At the DFT-PBEsol level, LuFeC2 in P4/nmm, No. 129 shows a net magnetic moment μ of 0.18 Bohr magnetons per atom.